Computed values

| Formula | Symmetry | Theory | Remark | Result | measured |
|---|---|---|---|---|---|
| AgCuZnSiS4 | I-4 | HSE03+SOC | - | second-order elastic constant C13 58.31 GPa; second-order elastic constant C33 95.97 GPa; second-order elastic constant C44 36.24 GPa; VRH Poisson's ratio 0.326; polycrystalline longitudinal sound velocity 5.131 km s⁻¹; speed of sound (shear waves, polycrystal) 2.609 km s⁻¹ | - |
| GaAl5N5Sb | R3, #146 | DFT (r2SCAN) | - | second-order elastic constant C13 75.09 GPa; second-order elastic constant C33 276.1 GPa; second-order elastic constant C44 68.81 GPa; VRH Poisson's ratio 0.269; polycrystalline longitudinal sound velocity 7.714 km s⁻¹; speed of sound (shear waves, polycrystal) 4.334 km s⁻¹ | - |
| Mg2CdZnTe4 | I-42m | DFT-PBEsol | - | second-order elastic constant C13 34.24 GPa; second-order elastic constant C33 52.64 GPa; second-order elastic constant C44 19.08 GPa; VRH Poisson's ratio 0.341; polycrystalline longitudinal sound velocity 3.537 km s⁻¹; speed of sound (shear waves, polycrystal) 1.737 km s⁻¹ | - |
| NaBHfO4 | I-4, #82 | DFT-PBEsol | - | second-order elastic constant C13 31.88 GPa; second-order elastic constant C33 94.09 GPa; second-order elastic constant C44 20.25 GPa; VRH Poisson's ratio 0.276; polycrystalline longitudinal sound velocity 4.395 km s⁻¹; speed of sound (shear waves, polycrystal) 2.446 km s⁻¹ | - |
| TaRu3Co2 | P-6m2, #187 | DFT-PBEsol | - | second-order elastic constant C13 175.9 GPa; second-order elastic constant C33 495.9 GPa; second-order elastic constant C44 69.77 GPa; largest local spin magnetic moment μ_spin 1.000 Bohr magnetons; VRH Poisson's ratio 0.351; polycrystalline longitudinal sound velocity 5.577 km s⁻¹ | - |
| Ba2GeI6 | R-3m, #166 | HSE06+D3(BJ) | - | second-order elastic constant C13 10.45 GPa; second-order elastic constant C33 20.94 GPa; second-order elastic constant C44 7.92 GPa; VRH Poisson's ratio 0.291 | - |
| RbZn2BO3Br2 | R32 | DFT-PBEsol | - | second-order elastic constant C13 19.97 GPa; second-order elastic constant C33 29.83 GPa; second-order elastic constant C44 6.57 GPa; VRH Poisson's ratio 0.328; polycrystalline longitudinal sound velocity 3.838 km s⁻¹; speed of sound (shear waves, polycrystal) 1.942 km s⁻¹ | - |
| NaBaP | P-62m, #189 | DFT-PBEsol | - | second-order elastic constant C13 22.50 GPa; second-order elastic constant C33 75.44 GPa; second-order elastic constant C44 28.13 GPa; VRH Poisson's ratio 0.230; polycrystalline longitudinal sound velocity 4.216 km s⁻¹; speed of sound (shear waves, polycrystal) 2.496 km s⁻¹ | - |
| Ba2Rh | P-3m1 | hybrid DFT (HSE06) | - | second-order elastic constant C13 3.75 GPa; second-order elastic constant C33 12.55 GPa; second-order elastic constant C44 1.15 GPa; VRH Poisson's ratio 0.336; polycrystalline longitudinal sound velocity 1.882 km s⁻¹; speed of sound (shear waves, polycrystal) 0.935 km s⁻¹ | - |
| RhZn2In | I-4m2, #119 | DFT-PBEsol | - | second-order elastic constant C13 93.69 GPa; second-order elastic constant C33 217.7 GPa; second-order elastic constant C44 69.57 GPa; isotropically averaged Drude plasma energy 5.111 eV; ab-plane unscreened plasma frequency 5.466 eV; Drude plasma energy ħω_p along the c axis 4.312 eV | - |
| Hf2PtS4Se2 | P3m1 | rVV10 | - | second-order elastic constant C13 15.40 GPa; second-order elastic constant C33 40.31 GPa; second-order elastic constant C44 11.90 GPa; VRH Poisson's ratio 0.243 | - |
| MnAlSn | I4mm, #107 | hybrid DFT (HSE06) | - | second-order elastic constant C13 104.9 GPa; second-order elastic constant C33 203.8 GPa; second-order elastic constant C44 129.2 GPa; VRH Poisson's ratio 0.223; polycrystalline longitudinal sound velocity 6.059 km s⁻¹; speed of sound (shear waves, polycrystal) 3.616 km s⁻¹ | - |
| dimanganese phosphide | P4/nmm, #129 | DFT-PBEsol | not the ground state | second-order elastic constant C13 99.25 GPa; second-order elastic constant C33 344.8 GPa; second-order elastic constant C44 102.4 GPa; largest local spin magnetic moment μ_spin 2.151 Bohr magnetons; VRH Poisson's ratio 0.295 | Mn2P (hexagonal, P-62m): ordered moment 0.02 μB (for Mn, 4.2 K, Mn I site) |
| B4P2BiSb | P-4m2, #115 | HISS | - | second-order elastic constant C13 67.68 GPa; second-order elastic constant C33 281.7 GPa; second-order elastic constant C44 137.1 GPa; VRH Poisson's ratio 0.154; polycrystalline longitudinal sound velocity 7.006 km s⁻¹; speed of sound (shear waves, polycrystal) 4.479 km s⁻¹ | - |
| BiAlF6 | R-3 | PBEsol+D3 | doubtful: it relaxed to a cell whose proportions differ from the given one's by over 8% | second-order elastic constant C13 34.33 GPa; second-order elastic constant C33 86.01 GPa; second-order elastic constant C44 46.15 GPa; VRH Poisson's ratio 0.265; polycrystalline longitudinal sound velocity 3.782 km s⁻¹; speed of sound (shear waves, polycrystal) 2.137 km s⁻¹ | - |
| MnNi2Zn4 | R-3m, #166 | DFT-PBEsol | - | second-order elastic constant C13 39.06 GPa; second-order elastic constant C33 145.6 GPa; second-order elastic constant C44 31.13 GPa; largest local spin magnetic moment μ_spin 3.300 Bohr magnetons; VRH Poisson's ratio 0.325; polycrystalline longitudinal sound velocity 4.447 km s⁻¹ | - |
| Hf3Ni | P4/mmm | hybrid DFT (HSE06) | - | second-order elastic constant C13 94.80 GPa; second-order elastic constant C33 148.7 GPa; second-order elastic constant C44 50.14 GPa; VRH Poisson's ratio 0.318; polycrystalline longitudinal sound velocity 3.793 km s⁻¹; speed of sound (shear waves, polycrystal) 1.960 km s⁻¹ | - |
| CaAl2C2 | P-3m1, #164 | DFT (LDA) | - | second-order elastic constant C13 52.86 GPa; second-order elastic constant C33 260.3 GPa; second-order elastic constant C44 117.3 GPa; VRH Poisson's ratio 0.164; polycrystalline longitudinal sound velocity 9.734 km s⁻¹; speed of sound (shear waves, polycrystal) 6.173 km s⁻¹ | - |
| V2PtC | R3m, #160 | DFT-PBEsol | - | second-order elastic constant C13 173.2 GPa; second-order elastic constant C33 489.4 GPa; second-order elastic constant C44 118.3 GPa; VRH Poisson's ratio 0.291; polycrystalline longitudinal sound velocity 6.241 km s⁻¹; speed of sound (shear waves, polycrystal) 3.385 km s⁻¹ | - |
| RuNiRh | I4mm, #107 | DFT-PBEsol | - | second-order elastic constant C13 213.7 GPa; second-order elastic constant C33 380.2 GPa; second-order elastic constant C44 185.3 GPa; isotropically averaged Drude plasma energy 6.640 eV; ab-plane unscreened plasma frequency 6.995 eV; Drude plasma energy ħω_p along the c axis 5.865 eV | - |
| CsLiZrF6 | P312, #149 | hybrid DFT (HSE06) | - | second-order elastic constant C13 12.99 GPa; second-order elastic constant C33 34.00 GPa; second-order elastic constant C44 9.49 GPa; VRH Poisson's ratio 0.310; polycrystalline longitudinal sound velocity 3.259 km s⁻¹; speed of sound (shear waves, polycrystal) 1.709 km s⁻¹ | - |
| LiYSTe | P3m1, #156 | DFT-PBEsol | - | second-order elastic constant C13 25.31 GPa; second-order elastic constant C33 56.05 GPa; second-order elastic constant C44 7.62 GPa; VRH Poisson's ratio 0.337; polycrystalline longitudinal sound velocity 3.870 km s⁻¹; speed of sound (shear waves, polycrystal) 1.919 km s⁻¹ | - |
| SrMgO2 | P3121 | vdW-DF3-opt1 | - | second-order elastic constant C13 58.28 GPa; second-order elastic constant C33 143.3 GPa; second-order elastic constant C44 36.83 GPa; VRH Poisson's ratio 0.317; polycrystalline longitudinal sound velocity 6.099 km s⁻¹; speed of sound (shear waves, polycrystal) 3.160 km s⁻¹ | - |
| Ag2InBS4 | I-4 | DFT-PBEsol | - | second-order elastic constant C13 68.97 GPa; second-order elastic constant C33 96.69 GPa; second-order elastic constant C44 20.43 GPa; VRH Poisson's ratio 0.384; polycrystalline longitudinal sound velocity 4.605 km s⁻¹; speed of sound (shear waves, polycrystal) 1.998 km s⁻¹ | - |
| CaAuMnSi2 | I-4m2 | HSE03 | - | second-order elastic constant C13 57.15 GPa; second-order elastic constant C33 164.2 GPa; second-order elastic constant C44 55.21 GPa; largest local spin magnetic moment μ_spin 4.187 Bohr magnetons; VRH Poisson's ratio 0.255; polycrystalline longitudinal sound velocity 4.960 km s⁻¹ | - |
| InAl3S4 | P63mc | HSE06+D3(BJ) | - | second-order elastic constant C13 13.58 GPa; second-order elastic constant C33 48.27 GPa; second-order elastic constant C44 12.55 GPa; VRH Poisson's ratio 0.252 | - |
| SrMg2As2O8 | R-3 | DFT-PBEsol | - | second-order elastic constant C13 37.02 GPa; second-order elastic constant C33 61.14 GPa; second-order elastic constant C44 42.32 GPa; VRH Poisson's ratio 0.233; polycrystalline longitudinal sound velocity 5.368 km s⁻¹; speed of sound (shear waves, polycrystal) 3.167 km s⁻¹ | - |
| Sr3AsIBr2 | P4/mmm, #123 | DFT (LDA) | - | second-order elastic constant C13 9.23 GPa; second-order elastic constant C33 94.25 GPa; second-order elastic constant C44 13.43 GPa; VRH Poisson's ratio 0.255; polycrystalline longitudinal sound velocity 3.819 km s⁻¹; speed of sound (shear waves, polycrystal) 2.190 km s⁻¹ | - |
| In3AlP2Sb2 | P3m1 | HISS | - | second-order elastic constant C13 33.49 GPa; second-order elastic constant C33 134.9 GPa; second-order elastic constant C44 25.98 GPa; VRH Poisson's ratio 0.280; Vickers hardness (empirical model) 4.820 GPa; polycrystalline longitudinal sound velocity 4.578 km s⁻¹ | - |
| PbGeTeO6 | P312, #149 | DFT-PBEsol | - | second-order elastic constant C13 62.18 GPa; second-order elastic constant C33 122.6 GPa; second-order elastic constant C44 42.50 GPa; VRH Poisson's ratio 0.301; polycrystalline longitudinal sound velocity 5.125 km s⁻¹; speed of sound (shear waves, polycrystal) 2.733 km s⁻¹ | - |
| Ti2NiAg | P4mm, #99 | DFT-PBEsol | - | second-order elastic constant C13 124.2 GPa; second-order elastic constant C33 167.0 GPa; second-order elastic constant C44 92.52 GPa; VRH Poisson's ratio 0.320; polycrystalline longitudinal sound velocity 5.481 km s⁻¹; speed of sound (shear waves, polycrystal) 2.818 km s⁻¹ | - |
| BiRhF6 | R-3, #148 | DFT-PBEsol | - | second-order elastic constant C13 21.97 GPa; second-order elastic constant C33 58.52 GPa; second-order elastic constant C44 33.50 GPa; polycrystalline longitudinal sound velocity 2.728 km s⁻¹; speed of sound (shear waves, polycrystal) 1.685 km s⁻¹; elastic-constant Debye temperature TD 225.4 K | - |